First-principles data

PBEsol, quasi-harmonic to first order gives Ta3C2N [R-3m] a mean linear thermal expansivity at 300 K calculated with the PBEsol functional of 5.0 ppm/°C, a linear thermal expansivity α averaged from 300 K to 1000 K using the PBEsol functional of 6.1 ppm/°C, a mode-averaged Grüneisen parameter at 300 K calculated with the PBEsol functional of 1.80 and an αV BT (300 K, PBEsol) of 5.11 MPa/K. PBEsol, quasi-harmonic to first order gives Th₂Ni₂I [P6₃/mmc, hexagonal] a mean linear thermal expansivity at 300 K calculated with the PBEsol functional of 9.9 ppm/°C, a linear thermal expansivity α averaged from 300 K to 1000 K using the PBEsol functional of 9.6 ppm/°C, a mode-averaged Grüneisen parameter at 300 K calculated with the PBEsol functional of 1.12, an αa at 300 K (PBEsol) of 8.5 ppm/°C, a CTE along b at 300 K (PBEsol) of 8.5 ppm/°C and an axial thermal expansivity in the c direction at 300 K from DFT-PBEsol of 12.7 ppm/°C.